PET-OMAD-S (machine-learned potential) gives Al2 C3 Zr5 [R-3m] (-2.4% uniaxial strain along [0001]) an energy relative to the unstrained cell of 5.154 meV/atom and a uniaxial stress, positive in tension of -4.508 GPa.

GFN1-xTB (tight binding) predicts that a free-standing 2D crystal of Mo1 S6 W2 (+2.4% uniaxial strain in its plane, at right angles to a shortest lattice vector) has an energy relative to the unstrained cell of 5.107 meV/atom and a uniaxial stress, positive in tension of 2.208 N/m.

EAM (force field) gives Au1 Pd2 [Immm] (+4.5% shear strain between [100] and [010]) an energy relative to the unstrained cell of 5.637 meV/atom and a shear stress of 2.616 GPa.

PET-OMat-S+D3(BJ) (machine-learned potential) gives N3 Sc2 Y1 [P-3m1] (+2% uniaxial strain along [0001], other dimensions held) an energy relative to the unstrained cell of 5.761 meV/atom and a uniaxial stress, positive in tension of 7.522 GPa.

DFT-LDA gives zinc-blende CdTe (-1.5% biaxial strain in the (001) plane) an energy relative to the unstrained cell of 2.144 meV/atom and a mean in-plane stress, positive in tension of -0.687 GPa.

SevenNet-0 (machine-learned potential) gives a free-standing 2D crystal of Mo1 S1 Se1 (+1% biaxial strain in its plane) an energy relative to the unstrained cell of 2.673 meV/atom and a mean in-plane stress, positive in tension of 1.365 N/m.

PET-OMAD-S (machine-learned potential) predicts that ordered ZrW0.5Mo0.5N2 [Cm] (-0.5% biaxial strain in the (001) plane) has an energy relative to the unstrained cell of 1.010 meV/atom and a mean in-plane stress, positive in tension of -2.929 GPa.

revPBE+D3(BJ) gives Li2 N1 O2 P1 [Cmc21] (+3% biaxial strain in the (010) plane) an energy relative to the unstrained cell of 10.63 meV/atom and a mean in-plane stress, positive in tension of 5.820 GPa.

PET-OMat-S (machine-learned potential) gives Co1 Mn1 [R-3m] (+3.6% shear strain between [11-20] and [0001]) an energy relative to the unstrained cell of 5.300 meV/atom and a shear stress of 4.505 GPa.

MACE-MPA-0 (machine-learned potential) gives As3 Ga2 In4 P3 [Cm] (-2.25% uniaxial strain along [001], other dimensions held) an energy relative to the unstrained cell of 4.478 meV/atom and a uniaxial stress, positive in tension of -2.485 GPa.

PET-OMat-S (machine-learned potential) predicts that Fe1 Ni2 Pt1 [Pmma] (-1.2% uniaxial strain along [100]) has an energy relative to the unstrained cell of 1.520 meV/atom and a uniaxial stress, positive in tension of -3.332 GPa.

PET-OMAD-S (machine-learned potential) gives Co2 Ni1 Si6 [P-3m1] (-1% biaxial strain in the (0001) plane) an energy relative to the unstrained cell of 2.636 meV/atom and a mean in-plane stress, positive in tension of -3.363 GPa.

DFT (PBE) predicts that rhombohedral BaTiO3 [R3m] (-1.5% uniaxial strain along [0001]) has an energy relative to the unstrained cell of 2.107 meV/atom and a uniaxial stress, positive in tension of -3.110 GPa.

PET-OMAD-S (machine-learned potential) predicts that ordered Sn0.25Si0.75 [R3m] (+1.5% uniaxial strain along [11-20], other dimensions held) has an energy relative to the unstrained cell of 1.875 meV/atom and a uniaxial stress, positive in tension of 1.725 GPa.

PET-OMat-S+D3(BJ) (machine-learned potential) gives Ge1 In1 O7 Si1 Y1 [P1] (-1% biaxial strain in the (001) plane) an energy relative to the unstrained cell of 1.533 meV/atom and a mean in-plane stress, positive in tension of -1.908 GPa.

Tersoff (force field) predicts that ordered Si0.5Ge0.5 [Cm] (+3% biaxial strain in the (001) plane) has an energy relative to the unstrained cell of 21.49 meV/atom and a mean in-plane stress, positive in tension of 5.146 GPa.

DFT (r2SCAN) gives Mg3PAs [Pmm2] (+1% biaxial strain in the (001) plane) an energy relative to the unstrained cell of 1.682 meV/atom and a mean in-plane stress, positive in tension of 1.204 GPa.

PET-MAD-S 1.6 (machine-learned potential) predicts that ordered Sc0.8In0.2N [R-3m] (+3% biaxial strain in the (0001) plane, other dimensions held) has an energy relative to the unstrained cell of 30.07 meV/atom and a mean in-plane stress, positive in tension of 12.98 GPa.

DFT (PBEsol) gives 6H-ZnS [P63mc] (-0.8% biaxial strain in the (0001) plane) an energy relative to the unstrained cell of 1.372 meV/atom and a mean in-plane stress, positive in tension of -1.319 GPa.

PET-OMAD-S (machine-learned potential) gives Al1 N3 Sc2 [Immm] (+4.5% shear strain between [001] and [100]) an energy relative to the unstrained cell of 8.751 meV/atom and a shear stress of 6.074 GPa.

PET-OMat-S (machine-learned potential) predicts that IrMoO5 [Amm2] (-1.6% biaxial strain in the (001) plane) has an energy relative to the unstrained cell of 11.26 meV/atom and a mean in-plane stress, positive in tension of -8.725 GPa.

PET-MAD-S 1.6 (machine-learned potential) predicts that Ag3Bi2SbSe6 [P-3m1] (+3.6% shear strain between [1-100] and [0001]) has an energy relative to the unstrained cell of 1.678 meV/atom and a shear stress of 0.621 GPa.

revPBE predicts that zinc-blende Si0.5Sn0.5 (+2% uniaxial strain along [111]) has an energy relative to the unstrained cell of 3.619 meV/atom and a uniaxial stress, positive in tension of 1.995 GPa.

Tersoff (force field) gives Ge-IV (-3% biaxial strain in the (111) plane, other dimensions held) an energy relative to the unstrained cell of 21.37 meV/atom and a mean in-plane stress, positive in tension of -5.785 GPa.

PET-OMAD-S (machine-learned potential) predicts that ordered Hf0.5Zr0.5VSiGe [Pmm2] (-0.75% uniaxial strain along [001]) has an energy relative to the unstrained cell of 0.276 meV/atom and a uniaxial stress, positive in tension of -0.759 GPa.

DFT (PBEsol) predicts that ordered Sc0.75Ga0.25N [P4/mmm] (+1.2% shear strain between [100] and [001]) has an energy relative to the unstrained cell of 0.769 meV/atom and a shear stress of 1.903 GPa.

MACE-MPA-0 (machine-learned potential) predicts that ordered MgSn0.5Ge0.5O3 [R3] (-1% biaxial strain in the (11-20) plane) has an energy relative to the unstrained cell of 2.202 meV/atom and a mean in-plane stress, positive in tension of -3.360 GPa.

SevenNet-0 (machine-learned potential) gives Nb1 O5 W1 [Amm2] (-1.2% biaxial strain in the (001) plane) an energy relative to the unstrained cell of 5.326 meV/atom and a mean in-plane stress, positive in tension of -5.038 GPa.

DFT (r2SCAN) gives Lu1 Na1 S2 [R-3m] (+1.5% uniaxial strain along [1-100]) an energy relative to the unstrained cell of 1.620 meV/atom and a uniaxial stress, positive in tension of 1.614 GPa.

SevenNet-l3i5 (machine-learned potential) predicts that pyrochlore Y2Mn2O7 (-1.5% biaxial strain in the (001) plane) has an energy relative to the unstrained cell of 5.384 meV/atom and a mean in-plane stress, positive in tension of -5.042 GPa.

PBE+D3(BJ) predicts that ordered Sb2S1.5Te1.5 [C2/m] (-2.4% uniaxial strain along [001]) has an energy relative to the unstrained cell of 2.688 meV/atom and a uniaxial stress, positive in tension of -1.245 GPa.

DFT (r2SCAN) predicts that ordered Sc0.5In0.5N [P3m1] (+0.75% biaxial strain in the (0001) plane) has an energy relative to the unstrained cell of 1.019 meV/atom and a mean in-plane stress, positive in tension of 1.520 GPa.